formula & symmetry & case & theory & remark & result \\
\hline
amorphous SiO2 sandwiched between TiN(001) electrodes with 1.7 additional O atoms/nm² & - & Ti atom (bonded to 4 N at 2.08 to 2.12 Å; 2.1 Å from the defect's centre; 2.1 Å into the electrode from the electrode's other outer plane) at an N vacancy (4.2 Å into the electrode from the electrode's outer plane) in a stack & LAK ΔSCF on r²SCAN geometries & atoms' shifts narrowly missed their lab check; one small model of the interface & Ti 2p BE shift vs. the same atom without the defect -0.42 eV \\
the reaction CH3CCH* → CH3C* + CH* on Co/Si-terminated CoSi2(110) & - & - & optB88-vdW//rev-vdW-DF2 & not checked against measurements & reaction energy with each species adsorbed separately 0.37 eV \\
amorphous In-Zn oxide (In:Zn = 1:2) & - & H on metal at interstitial H (charge -1) & LAK on r²SCAN geometries & such values missed their lab check, which had only other elements; a learned potential made the glass; some sites may ionize in a larger cell; some sites aren't minima in HSE06; some sites include a lasting rearrangement of the glass; most sites probably have a lower form & mean magnitude of the ²H quadrupolar coupling constant C_Q over 28 sites 0.055 MHz; ²H C_Q magnitude (min. of 28 sites) 0.030 MHz; largest absolute ²H quadrupole coupling constant C_Q among 28 sites 0.102 MHz; 1σ spread in the magnitude of C_Q(²H) across 28 sites 0.018 MHz; site-averaged ²H quadrupolar coupling magnitude abs(C_Q) over 3 sites bonded to 2 In and 1 Zn 0.036 MHz; site-averaged ²H quadrupolar coupling magnitude abs(C_Q) over 10 sites bonded to 1 In and 1 Zn 0.065 MHz \\
single-layer α-In2Se3-structured In2SSe2 with atomic planes S/In/Se/In/Se from the bottom up & - & a polar form but with AbBaC stacking, at its own relaxed lattice constant, the polar form being the fourfold-metal-below one & r²SCAN+rVV10 & not checked against measurements & total energy referenced to the polar state 3.49 meV per 5-atom cell \\
α-cristobalite SiO2(101) with 4.9 single silanols per nm² & - & band of the torsion of OH bonded to Si (one mode per cell) at the reacting site before the step O-MoCl4* + BEt3 → O-MoEtCl3* + BEt2Cl (earlier: MoCl5 binds at O-H and loses Cl as HCl), 1.6 nm² cell & GGA-PBEsol & such values missed their lab check in r2SCAN+rVV10 & harmonic frequency ω 552 cm⁻¹ \\
Mg substituting for Ti at the (131) twin boundary in C54 TiSi2 & - & one solute atom per 0.73 nm², with a the shortest axis and c the longest & RPBE & not checked against measurements; may depend strongly on the coverage & Rice-Wang change in work of separation per solute atom, solute left in its as-cleaved position (negative if embrittling) -0.55 eV \\
bare W(110) surface & - & C atom (in C12H30MoN4; bonded to 3 H and C; one of 6 alike) of reacted Mo(NtBu)2(NMe2)2 (split into C10H24MoN3 (on W) and C2H6N (on W)), surface concentration Γ = 0.67 nm⁻² & RPBE ΔSCF on r²SCAN+rVV10 geometries & its lab check passed, but had no case like this; other products may be lower & C 1s core-level binding energy relative to E_F (calibrated against one experimental peak) 284.36 eV \\
Bi interstitial in a-Ni55W45 & - & atom relaxed after insertion at the largest voids, unweighted mean over sites & RPBE on r²SCAN geometries & not checked against measurements; a learned potential made the glass & E_sol (ref. bulk Bi) 2.22 eV \\
gaseous Cd(OH)2 & - & name: dihydroxocadmium & binary-encounter-Bethe (BEB) theory on G0W0 levels//ωB97X-D3(BJ) & not checked against measurements & energy of the electron-impact ionisation cross-section maximum 94 eV \\
C & Fd-3m, #227 & molybdenum at a substitutional site, 1×10²⁰ cm⁻³ defects in the +2 charge state, Mo displaced from the lattice site on relaxation, without phonon–carrier scattering & PBEsol (partly with r²SCAN force constants) + T-matrix and Boltzmann transport & the same calculation in r2SCAN missed its lab check on dopants that give free carriers; from a small supercell, whose images affect the defect strongly & average phonon-defect scattering rate at 4 THz 4.9 ns⁻¹; average phonon-defect scattering rate at 6 THz 110 ns⁻¹; average phonon-defect scattering rate at 8 THz 680 ns⁻¹; average phonon-defect scattering rate at 12 THz 110 ns⁻¹; average phonon-defect scattering rate at 16 THz 190 ns⁻¹; average phonon-defect scattering rate at 24 THz 180 ns⁻¹ \\
monoclinic HfO2 & P21/c & La on Hf's site next to Si on Hf's site, charge -1, C1 symmetry, local vibrational mode: the highest of 3, mainly a stretch of O-Si & r²SCAN & its lab check passed, but had no case like this; the structure may be metastable in r2SCAN & harmonic vibrational frequency shift on substituting ³⁰Si for the defect's ²⁸Si -5.0 cm⁻¹; change in harmonic vibrational frequency on ¹⁸O labelling of one ¹⁶O lying 1.63 Å from the Si of the defect -39.4 cm⁻¹ \\
amorphous indium-gallium oxide (3:1 In:Ga) & - & O atom (bonded to 3 In at 2.02 to 2.26 Å), no defects, quench #6 & r²SCAN & such values missed their lab check; a learned potential made the glass & ¹⁷O quadrupole coupling constant (C_Q) 5.33 MHz; EFG tensor asymmetry 0.49 \\
polar o-Hf0.5Zr0.5O2 co-doped with cation-site Y (6.25%) and anion-site H (3.12%) & - & no applied stress, random alloy modelled by one Hf15Zr15Y2O62H2 SQS, single-domain, axis convention: 1 the longest axis, 3 parallel to P on the fluorite-referenced branch & HSE06 & not checked against measurements & d33 -1.5 pm/V; d31 -3.5 pm/V; d32 -2.0 pm/V; d15 -3.2 pm/V; d24 6.0 pm/V; piezoelectric strain coefficient d33,f of a laterally clamped film, along c -3.12 pm/V \\
gaseous Rh(C2H5)(EtCp)I & - & - & ωB97X-D3(BJ) & - & dipole moment μ 5.69 D \\
hexagonal La2O3 & P-3m1, #164 & chromium dopant on a lanthanum site, charge -2, spin 5/2, about C1 symmetry, nucleus: La with 7 O at 2.35 to 2.95 Å, 3.37 Å from the atom with the most spin, mean of 2 alike & DD-PBE0 on HSE06 geometries & hardly checked against measurements for such a metal; this charge is never the stable one; the ground state is unsure; the isotropic part lacks core polarization & isotropic part of the ¹³⁹La hyperfine tensor 2.01 MHz; anisotropic ¹³⁹La hyperfine coupling constant b (A∥ = a + 2b) 0.74 MHz \\
clean TiN(100) & - & F atom (in C4F5; bonded to C, and to Ti of the surface) of reacted hexafluorobutadiene (split into C4F5 (on Ti) and F (on Ti)), surface concentration Γ = 0.86 nm⁻² & r²SCAN ΔSCF on r²SCAN+rVV10 geometries & not checked against measurements; other products may be lower & ΔE_B(F 1s) + Φ(adsorbate-free surface), relative to gaseous C4F6 F bonded to C at 1.35 Å -3.43 eV; initial-state part of the F 1s shift (relative to F bonded to C in gaseous C4F6, F-C 1.35 Å, after adding the adsorbate-free surface's work function) -0.99 eV; final-state (screening) part of the F 1s shift (relative to F bonded to C in gaseous C4F6, F-C 1.35 Å, after adding the adsorbate-free surface's work function) -2.44 eV \\
reaction SiH3CH3* → SiH2CH3* + H* on Si-terminated PtSi(011) (axes b < a < c) precovered with 5.1 F per nm² & - & lateral cell area: 1.58 nm² & rev-vdW-DF2 & this method missed its lab check on clean surfaces' barriers & E_a,rev (from separately adsorbed products) 0.35 eV \\
the gas-phase abstraction Sn(CH3)4 + OH → Sn(CH2)(CH3)3 + H2O & - & - & transition-state theory with Eckart tunneling on PBE0-D3(BJ)//ωB97X-D3(BJ) & - & log10 of the high-pressure-limit rate constant (cm³ molecule⁻¹ s⁻¹) at 100 °C -10.1; log10 of the high-pressure-limit rate constant (cm³ molecule⁻¹ s⁻¹) at 200 °C -10.4; log10 of the high-pressure-limit rate constant (cm³ molecule⁻¹ s⁻¹) at 300 °C -10.6; log10 of the high-pressure-limit rate constant (cm³ molecule⁻¹ s⁻¹) at 400 °C -10.7 \\
zinc-blende GaP & F-43m, #216 & niobium dopant on a gallium site, overall spin moment 1 μB when the defect charge is +1, 2 μB when it is 0 & DD-r²SCAN & such values missed their lab check & reorganisation energy λ for q = +1, starting at the q = 0 equilibrium geometry 0.12 eV; Huang–Rhys S of the final charge state +1 after a vertical transition at the geometry of charge state 0 4.3; effective vibrational energy ħΩ of the charge +1 state along the +1/0 configuration coordinate 25 meV; reorganisation energy λ for q = 0, starting at the q = +1 equilibrium geometry 0.12 eV; Huang–Rhys S of the final charge state 0 after a vertical transition at the geometry of charge state +1 4.2; effective vibrational energy ħΩ of the charge 0 state along the +1/0 configuration coordinate 26 meV \\
dissociation of adsorbed RhF6 into adsorbed RhF5 and F on CO-precovered Rh(111) (7.9 CO per nm²) & - & lateral cell area: 1.01 nm² & harmonic transition-state theory on rev-vdW-DF2 & this method missed its lab check on clean surfaces' barriers; may be too fast, as any rise to the separated fragments isn't counted & 200 °C forward rate constant, log10(k/s⁻¹) 5.4; 300 °C forward rate constant, log10(k/s⁻¹) 6.8; 400 °C forward rate constant, log10(k/s⁻¹) 7.7 \\
bare monoclinic ZrO2(-111) & - & C atom (bonded to 2 C and F, and to Zr of the surface) of intact adsorbed hexafluorobutadiene, coverage 0.75 per nm² & PBEsol ΔSCF on r²SCAN+rVV10 geometries & not checked against measurements; at best metastable, as a reacted form is lower & C 1s binding energy shift with respect to C bonded to 2 C and F in the free C4F6 molecule -3.01 eV \\
gaseous SeH(hmds) & - & name: (bis(trimethylsilyl)amido)hydridoselenium & r²SCAN-D4//ωB97X-D3(BJ) & not checked against measurements & first vertical ionization energy 8.17 eV; adiabatic ionization energy 7.12 eV; EA (adiabatic) 1.05 eV; vertical photodetachment energy of the anion 2.62 eV \\
the reaction CH3OH* → CH3* + OH* on Ru(0001) precovered with 1.3 dmbd per nm² & - & 1.59 nm² cell, dmbd: 2,3-dimethylbutadiene & r²SCAN+rVV10//rev-vdW-DF2 & not checked against measurements & reaction energy with each species adsorbed separately -0.98 eV \\
hexagonal 4H-SiC(0001) with one OH per top-layer Si & - & ordered monolayer of the silanetriol C12H25F3O3Si (O-H* + R-Si(OH)3 → O-Si(OH)2R* + H2O, R = 12,12,12-trifluorododecyl), molecules packed at 3.49 per nm², 2 to a cell & BEEF-vdW on rev-vdW-DF2 geometries & not checked against measurements; on the hexagonally stacked one of this polytype's two terraces; the silanes aren't cross-linked & grafting energy per molecule from the vapour onto the ungrafted surface (favourable when negative) -0.81 eV \\